Computed values

compound, space group, system, functional, remark, smallest-magnitude principal value of the ⁶⁹Ga hyperfine tensor [MHz], ⁶⁹Ga A-tensor eigenvalue of intermediate magnitude [MHz], principal value of A(⁶⁹Ga) with the greatest magnitude [MHz]
β-Ga2O3, C2/m, "Be on Ga's site next to In on Ga's site, charge +1, spin 1, on the Ga site with 4 O at a mean 1.84 Å and the Ga site with 6 O at a mean 2.00 Å, about C1 symmetry, nucleus: Ga with 6 O at 1.91 to 2.11 Å, 4.19 Å from the atom with the most spin", hybrid DFT (HSE06), the isotropic part lacks core polarization, -16.2, -16.4, -16.8
wurtzite GaN, P63mc, "Sc on Ga's site next to a vacancy of Ga, charge -2, spin 1/2, about C1 symmetry, nucleus: Ga with 4 N at 1.92 to 1.95 Å, 1.93 Å from the atom with the most spin", hybrid DFT (HSE06), the isotropic part lacks core polarization, -90.4, -98.3, -102
zincblende GaAs, -, "N–Sn complex (N_As–Sn_Ga), charge 0, spin 1/2, about C3v symmetry, nucleus: Ga with 4 As at 2.45 to 2.47 Å, 5.95 Å from the atom with the most spin, mean of 3 alike", hybrid DFT (HSE06), the isotropic part lacks core polarization, 30.4, 30.5, 33.5
sapphire (Al2O3), -, "Ga–vacancy complex (Ga_Al–V_Al), charge 0, spin 3/2, about C1 symmetry, nucleus: Ga with 6 O at 1.87 to 2.06 Å, part of the defect, 2.03 Å from the atom with the most spin", hybrid DFT (HSE06), a state with opposed spins is lower; the ground state is unsure; the isotropic part lacks core polarization, -28.2, -30.1, -31.3
zincblende GaP, F-43m, "Mg–H complex (Mg_Ga–H_i), charge -1, spin 1/2, about Cs symmetry, nucleus: Ga with 4 P at 2.34 to 2.37 Å and 1 H at 2.61 Å, 3.88 Å from the atom with the most spin, mean of 2 alike", hybrid DFT (HSE06), this charge is never the stable one; the isotropic part lacks core polarization, 139, 140, 145